At the r2SCAN meta-GGA level, the germanium-yttrium pair (GeLa–YLa) in A-type La<sub>2</sub>O<sub>3</sub> (remark: Ge_La–Y_La(-1) has rearranged away from the named sites; the host may rearrange around Ge_La–Y_La(-1); the host may rearrange around Ge_La–Y_La(-3)) shows an E(3−/−) - E<sub>VBM</sub> of 3.77 eV. At the DD-RSH-CAM level, potassium on the barium site (KBa) in BaZnF<sub>4</sub> in Cmc2<sub>1</sub> (remark: further charges may be stable) shows an E(−/0) - E<sub>VBM</sub> of 2.38 eV and an E<sub>CBM</sub> - E(−/0) of 8.80 eV. At the r²SCAN with HSE06 band edges level, the hydrogen interstitial (H<sub>i</sub>) in 4H-ZnS in P6<sub>3</sub>mc shows an E(−/+) - E<sub>VBM</sub> of 2.16 eV and an E<sub>CBM</sub> - E(−/+) of 1.24 eV. At the r²SCAN+rVV10 with HSE06 band edges level, Nb on Ti's site in Ba2TiS4 in P21/m (remark: further charges may be stable) shows an E(0/+) - E<sub>VBM</sub> of 2.46 eV and an E<sub>CBM</sub> - E(0/+) of 0.84 eV. At the HSE06 hybrid DFT level, interstitial H in GaAl3As4 in P-43m shows an E(−/+) - E<sub>VBM</sub> of 1.08 eV and an E<sub>CBM</sub> - E(−/+) of 0.82 eV. At the r²SCAN with HSE06 band edges level, nitrogen on the sulfur site (NS) in Ag<sub>2</sub>InGaS<sub>4</sub> in I-4 shows an E(−/0) - E<sub>VBM</sub> of 0.76 eV and an E<sub>CBM</sub> - E(−/0) of 1.07 eV. According to r²SCAN with HSE06 band edges, lanthanum on the strontium site (LaSr) in SrIn<sub>2</sub>O<sub>4</sub> in Pnma (remark: further charges may be stable) has an E(0/+) - E<sub>VBM</sub> of 3.44 eV and an E<sub>CBM</sub> - E(0/+) of 0.02 eV. At the r²SCAN with HSE06 band edges level, the hydrogen interstitial (H<sub>i</sub>) in SrBiO<sub>3</sub> in C2/c (remark: further charges may be stable) shows an E(−/+) - E<sub>VBM</sub> of 1.09 eV and an E<sub>CBM</sub> - E(−/+) of 0.30 eV. At the r²SCAN with HSE06 band edges level, a sulfur monovacancy (VS) in Ag<sub>5</sub>SbS<sub>4</sub> in Cmc2<sub>1</sub> (crystallographic site 4a located at 0, 0.03, 0.65) (remark: further charges may be stable; From another starting structure this defect rearranged the whole cell, so a lower form exists, its energies are upper limits, and its levels may be wrong) shows an E(0/2+) - E<sub>VBM</sub> of 0.34 eV and an E<sub>CBM</sub> - E(0/2+) of 1.22 eV. According to r²SCAN+rVV10 with HSE06 band edges, scandium on the hafnium site (ScHf) in HfI<sub>4</sub> in C2/c (remark: further charges may be stable) has an E(−/0) - E<sub>VBM</sub> of 1.19 eV and an E<sub>CBM</sub> - E(−/0) of 1.68 eV. According to DD-RSH-CAM, nitrogen on the oxygen site (NO) in laurionite-type Ba(OH)I has an E(−/0) - E<sub>VBM</sub> of 3.89 eV and an E<sub>CBM</sub> - E(−/0) of 2.72 eV. At the PBE0 level, the hafnium-silicon pair (HfSi–SiN) in beta-Si<sub>3</sub>N<sub>4</sub> in P6<sub>3</sub>/m (remark: some electrons of Hf_Si–Si_N(-3) may be the host's own) shows an E(3−/2−) - E<sub>VBM</sub> of 5.46 eV.